Calculated properties

ordered Ga₀.₂₅Al₀.₇₅P in #215, Pd interstitial defect (Pdᵢ), an ordered alloy
functional: r2SCAN with HSE06 band edges
remark: a lower state may be missing; a further charge may be stable
lower end of the stable charge-state range: 0.00 e

ordered Ga₀.₈₇₅Al₀.₁₂₅As in #216, Si interstitial defect (Siᵢ), an ordered alloy
functional: r2SCAN with HSE06 band edges
remark: a further charge may be stable; a lower state may be missing
lower end of the stable charge-state range: 0.00 e

InAl3As4 in P-43m, C on Al's site, an ordered alloy
functional: hybrid DFT (HSE06)
remark: a charge may not be stable; this method missed its lab check
lower end of the stable charge-state range: -2 e

ordered Ga₀.₇₅Al₀.₂₅P in #215, substitutional Au impurity at the Ga site (AuGa), an ordered alloy
functional: hybrid DFT (HSE06)
lower end of the stable charge-state range: -2 e

alpha-tellurium(IV) oxide, Zn interstitial defect (Znᵢ)
functional: hybrid DFT (HSE06)
remark: a lower state may be missing; this method missed its lab check
lower end of the stable charge-state range: -2 e